crystal & space group & theory & result \\
\hline
Y₇P₃ & No. 186 & r2SCAN+rVV10 & formation energy -1.05 eV/atom \\
IrHgRbCl₆ & No. 149 & r2SCAN+rVV10 & volume 29.4 Å³/atom \\
Li₂C₅O₅·2H₂O & No. 15 & r2SCAN+rVV10 & formation energy -1.10 eV/atom \\
Pt₇Ni₄Ti & No. 2 & r²SCAN & mean Bader basin volume (Ti) 8.6 Å³; mean Bader basin volume (Ni) 10.5 Å³; mean Bader basin volume (Pt) 16.6 Å³ \\
Nd₂B₅ & No. 15 & r²SCAN & volume 13.7 Å³/atom \\
PuRb₅O₆ & No. 12 & r2SCAN+U & net magnetic moment 0.08 μB/atom \\
LaAgSnTe3 & P21/m & HSE06 & calculated band gap 1.15 eV \\
ZnY₂Se & No. 63 & r²SCAN & elastic constant (C11) 108 GPa; elastic constant (C12) 33.4 GPa; elastic constant (C13) 71.9 GPa; elastic constant (C22) 160 GPa; elastic constant (C23) 35.5 GPa; elastic constant (C33) 118 GPa \\